First-principles data

1. InAu$_{2}$Sb$_{3}$ in P3m1, pressure: 1.5 GPa: GGA-PBEsol D(E) averaged from about 0.2 eV below to about 0.2 eV above E$_{F}$ 0.498 states/eV per atom
2. Ge$_{3}$Si$_{2}$C in P3m1, ε$_{biax}$ = -1.5% in the (0001) plane: revPBE D(E) averaged from about 0.2 eV below to about 0.2 eV above E$_{F}$ 0.095 states/eV per atom
3. NbMoAs2 in P-6m2, +2.4% shear strain between [1-100] and [11-20]: GGA-PBEsol D(E) averaged from about 0.2 eV below to about 0.2 eV above E$_{F}$ 0.702 states/eV per atom, strain-induced change in total energy 1.917 meV/atom, shearing stress (τ) 1.587 GPa
4. Co$_{6}$PdNi in Pm: GGA-PBE D(E) averaged from about 0.2 eV below to about 0.2 eV above E$_{F}$ 1.093 states/eV per atom, DOS spin polarization near E$_{F}$ -73.71 %, largest atomic spin magnetic moment 1.739 μ_B
5. delta-Ni$_{3}$Sb: GGA-PBE D(E) averaged from about 0.2 eV below to about 0.2 eV above E$_{F}$ 0.720 states/eV per atom
6. fluorite-type LaH$_{2}$ in Fm$\bar{3}$m: GGA-PBE D(E) averaged from about 0.2 eV below to about 0.2 eV above E$_{F}$ 0.326 states/eV per atom, avg. Fermi velocity v$_{F}$ 4.986 10⁵ m/s, Hill-averaged shear modulus G$_{H}$ 33.85 GPa, VRH Young's modulus 86.03 GPa, c$_{11}$ 89.94 GPa, c$_{12}$ 48.76 GPa
7. Pt$_{5}$Ni$_{3}$ in Cmm2, +2% biaxial (100) strain at constant perpendicular cell length: LDA D(E) averaged from about 0.2 eV below to about 0.2 eV above E$_{F}$ 1.858 states/eV per atom, DOS spin polarization near E$_{F}$ -46.65 %, largest atomic spin magnetic moment 0.783 μ_B
8. Sn3C2Ge in I-4m2, +1.5% uniaxial strain along [110], other dimensions held: GGA-PBEsol (remark: doubtful) D(E) averaged from about 0.2 eV below to about 0.2 eV above E$_{F}$ 0.106 states/eV per atom
9. In$_{2}$NAs in R3m: LAK D(E) averaged from about 0.2 eV below to about 0.2 eV above E$_{F}$ 0.154 states/eV per atom, avg. Fermi velocity v$_{F}$ 3.597 10⁵ m/s
10. S in R-3m: r2SCAN+rVV10 D(E) averaged from about 0.2 eV below to about 0.2 eV above E$_{F}$ 0.424 states/eV per atom, avg. Fermi velocity v$_{F}$ 15.49 10⁵ m/s, structural energy difference relative to the Pm$\bar{3}$m form -2.68 meV/atom
11. Fe3C2 in I4/mmm, +1.5% biaxial strain in the (001) plane: GGA-PBE D(E) averaged from about 0.2 eV below to about 0.2 eV above E$_{F}$ 0.985 states/eV per atom, DOS spin polarization near E$_{F}$ -44.64 %, largest atomic spin magnetic moment 2.096 μ_B, average in-plane stress (tensile positive) 6.594 GPa
12. PtCoO$_{2}$ in R$\bar{3}$m, pressure: 3 GPa: GGA-PBEsol (remark: doubtful) D(E) averaged from about 0.2 eV below to about 0.2 eV above E$_{F}$ 0.187 states/eV per atom, bare c-axis plasma frequency ω$_{p}$,c 0.213 eV, c-axis resistivity scaling figure of merit (ρ$_{0λ}$) 6291 10⁻¹⁶ Ω m²
13. Ag$_{2}$Cu$_{3}$NiSn$_{2}$ in Pm, ε$_{biax}$ = -1.5% in the (100) plane: GGA-PBE D(E) averaged from about 0.2 eV below to about 0.2 eV above E$_{F}$ 0.365 states/eV per atom, average in-plane stress (tensile positive) -1.542 GPa
14. TaCrCN in Pmm2: PW91 D(E) averaged from about 0.2 eV below to about 0.2 eV above E$_{F}$ 0.201 states/eV per atom, avg. Fermi velocity v$_{F}$ 3.108 10⁵ m/s
15. TiPdGe in P-62m: GGA-PBE D(E) averaged from about 0.2 eV below to about 0.2 eV above E$_{F}$ 0.472 states/eV per atom
16. Pt$_{3}$TeSe$_{5}$ in P3m1, ε$_{biax}$ = +1.5% in the (0001) plane: MS2 (remark: doubtful: the average over energy may be far from the value at the Fermi level itself, and can even change the other way) D(E) averaged from about 0.2 eV below to about 0.2 eV above E$_{F}$ 0.240 states/eV per atom